First-principles data

[optB88-vdW//rev-vdW-DF2] CH2N* → HCN* + H* on the Si-terminated CoSi2(111) surface (remark: not checked against measurements): reaction energy (each species adsorbed separately) = 0.28 eV
[HSE06 ΔSCF on r2SCAN geometries] am-InGaZnO4, O atom (of a hydroxyl; neighbours Ga at 2.02 Å (which has 5 O), Ga at 2.08 Å (4 O), Zn at 2.10 Å (5 O); H at 0.971 Å; 0.97 Å from the defect) at an O vacancy holding two H (charge +2; as one H on metal and a hydroxyl; the missing O was bonded to 1 In and 2 Ga; nearest metals Ga at 1.9 Å, Ga at 2.1 Å, In at 2.3 Å, Zn at 2.9 Å and Zn at 3.1 Å) (remark: a learned potential made the glass; includes a lasting rearrangement of the glass; without the cell's charged background, about 0.2 eV higher per unit of positive charge): core-level O 1s binding-energy shift (relative to its element's mean in the defect-free film) = 1.88 eV
[transition-state theory on HSE06-D3(BJ)//r2SCAN+rVV10] a-SiO2 with a surface OH coverage of 4.1 per nm², bis(ethylcyclopentadienyl)ruthenium adsorbed on a full inhibitor layer of CF3COOH (bound by CF3COOH + OH* → C2O2F3* + H2O; 3.4 per nm²), less one molecule per cell,, 1.45 nm² supercell, gas pressure 10 Pa (remark: not checked against measurements; one patch of a glass that a learned potential made; the slab has a lower form; with estimated vibrations): log10 of the equilibrium fractional coverage by the intact molecule, ignoring reactions (250 °C) = -7.5
[optB88-vdW//rev-vdW-DF2] CH3C(C)CH on Ru(0001) with 2.0 preadsorbed CN per nm², A = 1.02 nm² (remark: the same calculation in rev-vdW-DF2 missed its lab check on clean surfaces): formation energy (against CH4(g) and H2(g)) = 3.02 eV, change in adsorption energy from the clean surface (positive if weaker) = 0.01 eV